Computed values

When Na (Im-3m) is measured, the cohesive energy is 25.98 kcal/mol (heat of sublimation at 298 K). We ran r2SCAN meta-GGA on cubic Na (space group #229) and found that its binding energy per atom relative to free atoms is 1.08 eV per atom. We ran r2SCAN+rVV10 on tetragonal Au2 Sc1 (space group #139) and found that its binding energy per atom relative to free atoms is 4.82 eV per atom. Experiment gives LaSb (Fm-3m) a cohesive energy of 913 kJ/mol (heats of formation). When NaCl-type LaSb is calculated with r2SCAN+rVV10, the binding energy per atom relative to free atoms is 5.03 eV per atom. When Nb5Si3 (space group I4/mcm) is calculated with r2SCAN meta-GGA, the binding energy per atom relative to free atoms is 6.51 eV per atom. Experiment gives MgB2 (P6/mmm) a cohesive energy of 323.3 kcal/mol (derived from formation enthalpy at 298 K). When hexagonal MgB2 is calculated with r2SCAN meta-GGA, the binding energy per atom relative to free atoms is 4.87 eV per atom. When Zn4Si2O7(OH)2·H2O (space group Imm2) is calculated with r2SCAN+rVV10, the binding energy per atom relative to free atoms is 4.62 eV per atom. We ran r2SCAN+rVV10 on YNiC2 (space group Amm2) and found that its binding energy per atom relative to free atoms is 6.62 eV per atom. When orthorhombic Fe2 O4 Si1 (space group #62) is calculated with r2SCAN+rVV10, the binding energy per atom relative to free atoms is 5.77 eV per atom. When xenotime YPO4 (space group I41/amd) is calculated with r2SCAN+rVV10, the binding energy per atom relative to free atoms is 6.57 eV per atom. We ran r2SCAN+rVV10 on hexagonal Ir1 Si3 (space group #186) and found that its binding energy per atom relative to free atoms is 5.41 eV per atom. We ran r2SCAN+rVV10 on γ'-MoC (space group P63/mmc) and found that its binding energy per atom relative to free atoms is 6.81 eV per atom. When C15 LaRh2 is calculated with r2SCAN+rVV10, the binding energy per atom relative to free atoms is 6.02 eV per atom. We ran r2SCAN meta-GGA on Heusler Co2MnSi (space group #225) and found that its binding energy per atom relative to free atoms is 4.83 eV per atom. When orthorhombic BaH2 (based on the r2SCAN crystal structure) is calculated with diffusion Monte Carlo, the binding energy per atom relative to free atoms is 2.84 eV per atom. We ran r2SCAN+rVV10 on monoclinic B3 Ca5 F1 O9 (space group #8) and found that its binding energy per atom relative to free atoms is 6.41 eV per atom. When β-Ti3Au is calculated with r2SCAN meta-GGA, the binding energy per atom relative to free atoms is 4.76 eV per atom. We ran r2SCAN+rVV10 on corundum-type Mg4Ta2O9 and found that its binding energy per atom relative to free atoms is 6.45 eV per atom. We ran r2SCAN+rVV10 on triclinic Cu6 La4 Mn1 S10 (space group #2) and found that its binding energy per atom relative to free atoms is 5.06 eV per atom. We ran RPA on L12 LuPt3 (space group #221) (based on the r2SCAN crystal structure) and found that its binding energy per atom relative to free atoms is 6.25 eV per atom. We ran r2SCAN+rVV10 on tetragonal PbTiO3 and found that its binding energy per atom relative to free atoms is 5.91 eV per atom. When hexagonal Sn3 Y5 (space group #193) is calculated with r2SCAN+rVV10, the binding energy per atom relative to free atoms is 4.91 eV per atom. We ran r2SCAN+rVV10 on hexagonal Bi1 Cl1 Te1 (space group #186) and found that its binding energy per atom relative to free atoms is 2.84 eV per atom. In the lab, AgI (phase not stated) shows a cohesive energy of 453.23 kJ/mol, or 2.3487 eV per atom (enthalpy of atomisation at 298.15 K). We ran r2SCAN+rVV10 on wurtzite AgI and found that its binding energy per atom relative to free atoms is 2.56 eV per atom. We ran r2SCAN meta-GGA on theta-CuAl2 and found that its binding energy per atom relative to free atoms is 3.86 eV per atom.